We ran Boltzmann equation in r²SCAN+U on Ni2TaBO6 [Pnma] (temperature: 300) (remark: without scattering by spins) and found that its mean phonon thermal conductivity κph at 300 K calculated using r2SCAN with a Hubbard U correction is 8.72 W/(m K), its κ_lat along the lowest-conductivity axis (T = 300 K, BTE, r²SCAN+U) is 7.87 W/(m K) and its κL,max/κL,min at 300 K from the r²SCAN+U phonon BTE is 1.23.
We ran DFT (PBEsol) on Ti3AuN [Pm-3m] and found that its incompressibility is 198 GPa.
We ran r²SCAN+rVV10 on Ca2ThN2 [R-3m] and found that its incompressibility is 71 GPa.
We ran a photodiode's simulation (drift-diffusion, with HSE06's gap and carriers and r²SCAN+rVV10's spectrum) on BiInSe3 [R3m] and found that its photodetector bandwidth is 3.07 GHz, its bandwidth-efficiency product (BEP) is 2.74 GHz, its photocurrent density at saturation is 992.0 A/cm² and its quantum efficiency under 980 nm illumination is 89 %.
When the zirconium nitride Zr7N8 [Fm-3m] is calculated with DFT (r2SCAN), the calculated density is 6.56 g/cm^3, the formation energy with respect to competing phases is 22 meV atom⁻¹, the cohesive energy per atom is 7.07 eV/atom and the total density of states (TDOS) at EF is 0.19 per eV per atom.
When the sodium lithium beryllium fluoride Na3LiBe2F8 [P21/c] is calculated with DFT (r2SCAN) (remark: without LO-TO splitting), the highest phonon wavenumber at q = 0 (without LO–TO splitting) is 921 1/cm.
When the scandium tantalum nitride Sc3TaN4 [Cmmm] is calculated with DFT (r2SCAN), the mean atomic volume is 11 Å3/atom.
When the cadmium zinc antimonide CdZnSb2 [Pca21] (temperature: 600, bands: hse06, carriers: holes, doping: 19) is calculated with AMSET without the carriers' screening of phonons (r²SCAN's bands fitted to HSE06's, with spin-orbit coupling), the μp at 600 K from AMSET is 121 cm² V⁻¹ s⁻¹, the AMSET hole mobility along the second-best axis at 600 K is 72 cm² V⁻¹ s⁻¹, the polar optical phonon (POP) fraction of intrinsic hole scattering at 600 K is 96 %, the 1/τ_POP (holes, pure crystal, 600 K) is 46.8 per ps, the hole mobility at p = 10¹⁹ cm⁻³ and 600 K (AMSET) is 109 cm² V⁻¹ s⁻¹ and the AMSET electrical conductivity at 600 K for a hole concentration of 10¹⁹ cm⁻³ is 176 S/cm.
We ran r²SCAN+U on Ag2Mg2Fe(AsO4)3 [C2/c] and found that its incompressibility is 117 GPa.
We ran hybrid DFT (HSE06) on Y3AgCuAuTe6 [P1] and found that its mean atomic volume is 31 Å3/atom.
When Li3AuZnAlAs3 [C2221] is calculated with DFT (r2SCAN), the E_form is -0.6 eV/atom.
We ran DFT (r2SCAN) on the (112) surface plane of lead lanthanum sulfide PbLa2S4 [I-42d] and found that its γ_surf is 0.6 J/m2.